Calculated properties

RbPt$_{3}$AlO$_{8}$ in Cm by r2SCAN + spin-orbit coupling => spin-splitting energy ΔE (VB) 40 meV, linear-in-k valence-band spin-splitting parameter 0.14 eV Å, conduction-electron spin splitting 70 meV
Ra$_{2}$P$_{2}$S$_{6}$ in P2$_{1}$/c by r2SCAN + spin-orbit coupling => spin-splitting energy ΔE (VB) 0.00 meV, linear-in-k valence-band spin-splitting parameter 0.00 eV Å, conduction-electron spin splitting 0.00 meV, k-linear conduction-band spin-splitting coefficient 0.00 eV Å
Tl2US2Br4 in C2/m by r2SCAN + spin-orbit coupling => spin-splitting energy ΔE (VB) 0.00 meV, linear-in-k valence-band spin-splitting parameter 0.00 eV Å, conduction-electron spin splitting 0.00 meV, k-linear conduction-band spin-splitting coefficient 0.00 eV Å
Na2VOF5 in P1 by r2SCAN + spin-orbit coupling => spin-splitting energy ΔE (VB) 2 meV, conduction-electron spin splitting 0.00 meV
ZnNiF$_{6}$ in R$\bar{3}$ by r2SCAN + spin-orbit coupling => spin-splitting energy ΔE (VB) 0.00 meV, linear-in-k valence-band spin-splitting parameter 0.00 eV Å, conduction-electron spin splitting 0.00 meV, k-linear conduction-band spin-splitting coefficient 0.00 eV Å
C$_{14}$H$_{13}$F$_{2}$N$_{3}$O$_{2}$S in P$\bar{1}$ by r2SCAN + spin-orbit coupling => spin-splitting energy ΔE (VB) 0.00 meV, linear-in-k valence-band spin-splitting parameter 0.00 eV Å, conduction-electron spin splitting 0.00 meV, k-linear conduction-band spin-splitting coefficient 0.00 eV Å
C$_{16}$H$_{13}$FO$_{3}$S in P$\bar{1}$ by r2SCAN + spin-orbit coupling => spin-splitting energy ΔE (VB) 0.00 meV, linear-in-k valence-band spin-splitting parameter 0.00 eV Å, conduction-electron spin splitting 0.00 meV, k-linear conduction-band spin-splitting coefficient 0.00 eV Å
ordered CaI$_{1.5}$Br$_{0.5}$ in P$\bar{3}$m1 by r2SCAN + spin-orbit coupling => spin-splitting energy ΔE (VB) 0.00 meV, linear-in-k valence-band spin-splitting parameter 0.00 eV Å, conduction-electron spin splitting 0.00 meV, k-linear conduction-band spin-splitting coefficient 0.00 eV Å
LiMgRhF$_{6}$ in P4$_{2}$nm by r2SCAN + spin-orbit coupling => spin-splitting energy ΔE (VB) 0.00 meV, conduction-electron spin splitting 0.00 meV
NH$_{4}$NO$_{3}$ in P$\bar{4}$2$_{1}$m by r2SCAN + spin-orbit coupling => spin-splitting energy ΔE (VB) 0.00 meV, conduction-electron spin splitting 0.00 meV
RbNa2ScCl6 in C2 by r2SCAN + spin-orbit coupling => spin-splitting energy ΔE (VB) 0.00 meV, linear-in-k valence-band spin-splitting parameter 0.07 eV Å, conduction-electron spin splitting 0.00 meV
C3H8O6P2Zn in P21/c by r2SCAN + spin-orbit coupling => spin-splitting energy ΔE (VB) 0.00 meV, linear-in-k valence-band spin-splitting parameter 0.00 eV Å, conduction-electron spin splitting 0.00 meV, k-linear conduction-band spin-splitting coefficient 0.00 eV Å